We ran DFT-r2SCAN on N on the O site in cubic O3Y2 (net spin 1 μB at charge 0 and 0 μB at charge -1) (remark: the host also self-traps holes; such energies were too low in their lab check) and found that its vertical emission energy if radiative (hole capture at charge -1) is 0.75 eV and its vertical photoionization energy (hole release from charge 0) is 2.72 eV.
We ran DD-PBE0 on N_O in amorphous In-Zn oxide (In:Zn = 5:1) (at an O site originally bonded to In at 2.05 Å, In at 2.09 Å, In at 2.09 Å) (remark: a learned potential made the glass; not checked against measurements, and a related check on crystals missed; a single hole may be bound too weakly; one site in one model; may include the glass's own relaxation; includes a lasting rearrangement of the glass) and found that its transition level below conduction band (+1/0) is 0.23 eV, its transition level below conduction band (0/-1) is 0.98 eV, its transition level above valence band (+1/0) is 2.15 eV and its transition level above valence band (0/-1) is 1.40 eV.
We ran r2SCAN+rVV10 on hydroxylated monoclinic HfO2(001) (7.6 bridging OH per nm²) with adsorbed Si2H6 (coverage 0.95 per nm², intact) and found that its deformation energy of the surface is 0.03 eV, its deformation energy of the adsorbate is 0.03 eV, its interaction energy of the deformed adsorbate and surface is -0.56 eV and its nonlocal dispersion term of the adsorption energy is -0.28 eV.
When MoO2Br2* dissociation into MoOBr2* and O* on the Si-terminated (112) surface of tetragonal MoSi2 with 8.1 preadsorbed Cl atoms per nm² (1.24 nm² cell) is calculated with r2SCAN+rVV10//rev-vdW-DF2 (remark: the same calculation in rev-vdW-DF2 missed its lab check on clean surfaces' barriers; the layer has a lower arrangement that the search missed; the surface itself rearranges; the layer rearranges into a higher form than its reference, and a lower one may exist; may include a further rebuilding of the surface; it binds differently on the clean surface; the top lies below the separated reactants or products), the energy of the transition state less that on the clean surface, both relative to the gas is 2.08 eV.
When a rutile TiO2 supercell (8 formula units) containing 1 oxygen vacancy and 2 Sc substituting for Ti (lowest arrangement found, (101) film clamped to the lattice of IrO2, space group P1, the ideal rutile cell's axes) is calculated with DFT (LDA) (remark: not checked against measurements; the film keeps a shear from its dopants' order), the lattice constant a is 4.604 Å, the lattice constant b is 4.442 Å and the lattice constant c is 3.044 Å.
We ran TASK on r2SCAN geometries on InP (space group F-43m) doped with Sb to 1.2×10²¹ cm⁻³ (6.25% substitution of P) (periodic array of neutral dopants, at the undoped r2SCAN+rVV10 lattice, no spin-orbit coupling) (remark: not checked against measurements) and found that its shift of the valence band edge on doping (aligned at the host's cores) is 0.135 eV, its spectral weight kept by the valence band edge is 92 %, its share of the valence band edge on Sb is 13 %, its shift of the conduction band edge on doping (aligned at the host's cores) is 0.055 eV, its spectral weight kept by the conduction band edge is 93 % and its share of the conduction band edge on Sb is 1.7 %.
When Y diffusion via vacancies in cubic Al3Sc (space group Pm-3m) (starting from Y on Al's site and a vacancy of Al, whose lowest pair has Y moved to Sc's site, rich limits set by the pure elements or spontaneous vacancies, ignoring other compounds) is calculated with optB86b-vdW on r2SCAN geometries (remark: the same calculation in r2SCAN missed its lab check; diffusion in real samples may be far faster), the activation energy of diffusion with equilibrium vacancies (Al-rich) is 2.28 eV and the activation energy of diffusion with equilibrium vacancies (Sc-rich) is 1.64 eV.
When Au on Si's site next to Ge on Si's site in diamond cubic Si (space group Fd-3m) (net spin 2 μB at charge +1 and 3 μB at charge 0) is calculated with HISS (remark: the spin is unsure; such values missed their lab check), the vertical emission energy if radiative (electron capture at charge +1) is 0.99 eV, the vertical photoionization energy (electron release from charge 0) is 1.22 eV, the vertical emission energy if radiative (hole capture at charge 0) is 0.20 eV and the vertical photoionization energy (hole release from charge +1) is 0.43 eV.
When a free-standing (111) slab, 1.86 nm thick, of cubic NiSi2 (space group Fm-3m) (18 atomic layers, both faces Si-terminated and cut 0.78 Å above the next Ni layer, 300 K, current along [1-21]) is calculated with RPBE on rescaled r2SCAN geometries (remark: not checked against measurements), the ratio to the bulk's conductivity (at the same constant relaxation time) is 0.546.
We ran HSE06 on r2SCAN geometries on an In atom (bonded to 5 O; 3.64 Å from the defect) at interstitial H (charge -1; as a hydroxyl; nearest metals In at 2.4 Å, In at 2.5 Å, Zn at 2.6 Å, In at 2.7 Å and In at 2.8 Å) in amorphous In-Zn mixed oxide with a molar In-to-Zn ratio of 2:1 (remark: such values missed their lab check, which had only other elements; a learned potential made the glass; it may ionize in a larger cell; metals trap two of the electrons, and in HSE06 such forms are almost never as stable as charge +1; includes a lasting rearrangement of the glass; the sign means little, as η is near 1) and found that its quadrupole coupling C_Q of ¹¹⁵In is -116 MHz.
We ran RPBE//r2SCAN+rVV10 on the reaction 1/2 I2(g) → I(surface) on initially clean Ge(100)-p(2×2) with buckled dimers after adsorption of 12.5 I atoms per nm² (1.28 nm² cell) (remark: r2SCAN+rVV10 missed its lab check on metals; a lower structure may exist; a rebuilt layer, which a real surface needn't reach) and found that its mean reaction energy (from zero up to this coverage) is -0.56 eV and its mean reaction energy (from 9.4 per nm² up to this coverage) is -0.28 eV.
We ran TASK on a Si dangling bond (backed by three N) with added S near the interface of SiO2 on Si3N4 (6.8 Å into the amorphous Si3N4 from interface 1) (remark: one site in one model; one charge is only metastable; the glass itself may hold the carrier; a lower structure may be missing; the passivant also bonds to other atoms; its rebonding leaves an atom further out short of a bond; the same calculation in HSE06 missed its lab check) and found that its transition level above valence band of amorphous Si3N4 (+2/+1) is -0.76 eV.
When fluorite CoSi2 Σ9 (221)[1-10] symmetric tilt grain boundary with B replacing Si (0.79 solute atoms per nm²) is calculated with LAK + Landauer transport (remark: the same calculation in r2SCAN missed its lab check on pure metals' clean boundaries; may not be converged), the specific resistance added to the clean boundary's is -0.030 fΩ m², the specific resistance is 2.02 fΩ m², the mean electron reflection probability is 62.0 % and the Landauer conductance per area is 0.3064 ×10¹⁵ S/m².
We ran DFT-HSE06 on monoclinic (P21/c) Hf0.5Zr0.5O2 with Na on 6.25% of the cation sites and compensating vacancies on 4.69% of the O sites (stress-free, one quasi-random Hf15Zr15Na2O61 cell) and found that its mean static permittivity (at fixed strain) is 17.4, its lowest principal static permittivity (at fixed strain) is 15.3, its middle principal static permittivity (at fixed strain) is 18.2 and its highest principal static permittivity (at fixed strain) is 18.8.
We ran DFT-r2SCAN on an O atom (bonded to 2 Ga and 1 Zn; 3.31 Å from the defect) at an O vacancy (charge 0; the missing O was bonded to 3 Ga; nearest metals Ga at 1.6 Å, Ga at 1.7 Å, Ga at 2.1 Å, Zn at 2.8 Å and Ga at 3.0 Å) in amorphous Ga-Zn mixed oxide with a molar Ga-to-Zn ratio of 5:1 (remark: such values missed their lab check; a learned potential made the glass) and found that its quadrupole coupling C_Q of ¹⁷O is 4.63 MHz and its field-gradient asymmetry η is 0.41.
We ran PBEsol on r2SCAN geometries on In on Nb's site in amorphous Ni60Nb40 (mean over sites) (remark: the same calculation in r2SCAN missed its lab check; a learned potential made the glass; only 2 sites gave a value; sites were chosen for an easy hop of the host's atom) and found that its activation energy of the vacancy hop relative to Nb's own (barrier difference less binding) is -0.49 eV.
We ran DD-PBE0 on HSE06 geometries on Li on the Zn site paired with Mg on the Zn site in monoclinic GaInO4Zn (space group P2/m) (Ga and Zn ordered in rows, charge +1, spin 1, about Cs symmetry, nucleus: O with 1 Li at 1.92 Å and 3 In at 2.14 to 2.15 Å, 2.84 Å from the atom with the most spin) and found that its isotropic ¹⁷O hyperfine coupling a is -5.81 MHz, its axial ¹⁷O hyperfine coupling b (A∥ = a + 2b) is 3.11 MHz, its quadrupole coupling eQVzz/h of ¹⁷O is 2.48 MHz and its net spin on the atom (in its Voronoi cell) is 0.067 electrons.
We ran PBE0-D3(BJ)/SMD//B3LYP-D4 on the aqueous cleavage of the Ge-Ge bond of Ge(GeH3)3-GeH3 (a cluster model of germanium) by water (helped by H3PO4) (3 further explicit waters, etchant at 1 mol/L, direct path with no adduct) (remark: this method missed its lab check) and found that its Gibbs energy of the reactant complex relative to the separated reactants (25 °C) is 24.1 kJ/mol, its Gibbs energy of the first transition state relative to the separated reactants (Ge-O forms and Ge-Ge breaks, 25 °C) is 181.5 kJ/mol and its Gibbs energy of the intermediate relative to the separated reactants (with the bond broken and a new group on the center, 25 °C) is 166.9 kJ/mol.
We ran r2SCAN + Landauer transport on the (31-44) twin boundary in hcp Ti (remark: this method missed its lab check; its magnetic state is unsure) and found that its specific resistance of one spin channel alone (spin up) is 4.65 fΩ m² and its specific resistance of one spin channel alone (spin down) is 5.41 fΩ m².
We ran CCSD(T)//ωB97X-D3(BJ) on the gas-phase dissociative electron attachment e⁻ + YCl2(NEt2) → YCl2 + NEt2⁻ (remark: not checked against measurements) and found that its thermochemical threshold energy at 0 K is 3.18 eV.
We ran DFT-HSE06 on Co on the Hf site in ordered Hf0.5Zr0.5O2 (space group Cmmm) (remark: this method missed its lab check on levels) and found that its zero phonon line (electron capture at charge -1) is 3.54 eV, its relaxation energy (electron capture at charge -1) is 1.03 eV, its mean phonon energy (electron capture at charge -1) is 77 meV, its lower bound on the Huang Rhys factor (electron capture at charge -1) is 13.4, its classical barrier to nonradiative capture (electron capture at charge -1) is 1.52 eV and its emission peak if radiative (electron capture at charge -1) is 2.51 eV.
We ran r2SCAN+rVV10 on the reaction O-H* + B(NMe2)3 → O-B(NMe2)2* + HNMe2 (first ligand exchange) on hydroxylated α-Al2O3(0001) surface bearing 15.3 bridging OH per nm² (1.37 nm² cell) and found that its highest occupied level of the slab (after the step, with any gaseous product gone, relative to vacuum) is -5.02 eV, its lowest unoccupied level of the slab (after the step, with any gaseous product gone, relative to vacuum) is -0.66 eV and its change in the cell's outward dipole (after the step, with any gaseous product gone, from the surface before the step) is -0.06 e Å.
We ran HSE06 on r2SCAN geometries on one additional Ag atom in an amorphous SiOₓ network with x = 1.5 (charge -1, Fermi level at mid-gap, mean over cells' lowest sites) (remark: not checked against measurements; the glass is a bond-switching model) and found that its solution energy (against a free Ag atom) is 0.55 eV.
When the aqueous equilibrium [Ce(H2O)9]⁴⁺ + SO4²⁻ ⇌ [Ce(SO4)(H2O)7]²⁺ + 2 H2O (ligand, in any protonation state: sulfate) is calculated with ωB97M-V/SMD//B3LYP-D4 with 12 explicit outer waters (remark: this method missed its lab check; the method's mean absolute error on like measurements is 2.5 log units), the log10 of the binding constant at 25 °C is 5.7 and the standard Gibbs energy of reaction at 25 °C is -32.8 kJ/mol.
When a Zn atom (bonded to 5 O; 3.44 Å from the defect) at an O vacancy holding one H (charge -1; as H on metal; the missing O was bonded to 2 Ga and 1 Zn; nearest metals Ga at 1.6 Å, Zn at 1.7 Å, Ga at 1.9 Å, Ga at 2.9 Å and Zn at 3.4 Å) in amorphous In-Ga-Zn-O (In:Ga:Zn = 1:3:2) is calculated with DFT-r2SCAN (remark: such values missed their lab check; a learned potential made the glass; it may ionize in a larger cell; metals trap two of the electrons, and in HSE06 such forms are almost never as stable as charge +1), the quadrupole coupling C_Q of ⁶⁷Zn is -18.1 MHz and the field-gradient asymmetry η is 0.44.
We ran LAK on r2SCAN geometries on an In atom (bonded to 5 O; 3.67 Å from the defect) at interstitial H (charge +1; as a hydroxyl; nearest metals Zn at 2.2 Å, In at 2.5 Å, In at 2.7 Å, Zn at 2.8 Å and Zn at 2.9 Å) in amorphous In-Zn mixed oxide with a molar In-to-Zn ratio of 1:2 (remark: such values missed their lab check, which had only other elements; a learned potential made the glass) and found that its quadrupole coupling C_Q of ¹¹⁵In is -168 MHz.
When the reaction Zn(OH)* + Cl* → Zn vacancy + ZnCl(OH)(g) at a top Zn atom (originally bonded to 4 Cl) on (100)-oriented δ-ZnCl2 surface (1.82 nm² cell) is calculated with ωB97M-V//r2SCAN+rVV10 (remark: not checked against measurements), the desorption energy of the etch product is 3.10 eV.
We ran r2SCAN-D4/SMD//B3LYP-D4 on the aqueous oxidation of the Si-Si bond of SiF-Si at a corner of a ten-atom cage cut from silicon and capped with H, as on a (111) face (a cluster model of silicon) by H2O2 with F⁻ (3 further explicit waters, etchant at 1 mol/L, its parts already together, multistep oxidation) (remark: this method missed its lab check; the change with temperature is unreliable) and found that its log10 of the Eyring rate per bond in s⁻¹ (80 °C, 1 mol/L of preassociated etchant) is 2.4.
When an ordered monolayer of the amine C4H11N (R-NH2 → RNH2*, R = butyl) on bare tetragonal SrTiO3(001), SrO-ended is calculated with optB88-vdW on rev-vdW-DF2 geometries (remark: this kind of calculation missed its lab check), the packing density with the lowest energy per molecule (out of 3.3 and 4.95) is 3.30 molecules/nm².
We ran r2SCAN+rVV10 on a single Al adatom at a close-packed step of Ni(100) (remark: this method missed its lab check on metal adatoms) and found that its adsorption energy at the step's foot, from the free atom (negative if bound) is -5.109 eV.
We ran HSE06 on r2SCAN geometries on a Ga atom (bonded to 4 O; to 5 O without the defect; 3.41 Å from the defect) at interstitial H (charge +1; as a hydroxyl; nearest metals Ga at 2.4 Å, Ga at 2.6 Å, Ga at 2.9 Å, Ga at 2.9 Å and In at 3.1 Å) in amorphous In-Ga mixed oxide with a molar In-to-Ga ratio of 1:5 (remark: such values missed their lab check; a learned potential made the glass; includes a lasting rearrangement of the glass) and found that its quadrupole coupling C_Q of ⁷¹Ga is -20.5 MHz.
When Hf(N(CH3)2)4(g) + CH3OH(g) → Hf(N(CH3)2)3(CH3O)(g) + HN(CH3)2(g) is calculated with transition-state theory with Eckart tunneling on PBE0-D3(BJ)//ωB97X-D3(BJ) (remark: the same calculation in ωB97M-V missed its lab check on rates; overstated, as the saddle lies below the reactants), the log10 of the rate constant in cm³ molecule⁻¹ s⁻¹ (100 °C, high-pressure limit) is -10.0, the log10 of the rate constant in cm³ molecule⁻¹ s⁻¹ (200 °C, high-pressure limit) is -11.0, the log10 of the rate constant in cm³ molecule⁻¹ s⁻¹ (300 °C, high-pressure limit) is -11.6 and the log10 of the rate constant in cm³ molecule⁻¹ s⁻¹ (400 °C, high-pressure limit) is -12.0.